DFT results

* Rh (Fm-3m), randomly placed Zn atoms on Rh sites, 12.0 per 100 lattice sites: GGA-PBEsol atomic RMSD from ideal lattice sites 0.02 angstrom, greatest principal strain in any simulation cell with respect to the perfect crystal of equal volume, uncertain by ≤2 points 0.1 %
* AlRh (Pm3̄m), random distribution of Ti on the Al sublattice, 6.1 defects per 100 lattice sites, i.e. 12% of the Al sublattice: GGA-PBEsol atomic RMSD from ideal lattice sites 0.02 angstrom, greatest principal strain in any simulation cell with respect to the perfect crystal of equal volume, uncertain by ≤2 points 0.2 %